Simulation summary

MgPb3S2Se2 (R-3m), (10-10) surface, 5.9 Å film by LDA -> electron affinity χ 4.29 eV
Bi$_{2}$Sb$_{4}$SeTe$_{8}$ (P3m1, No. 156), neutral copper interstitial ($\mathrm{Cu_{i}}$), 45-atom cell, from the pure elements by PET-OMAD-S (machine-learned potential) (remark: doubtful: it includes the strain energy of another functional's geometry) -> energy of formation 0.55 eV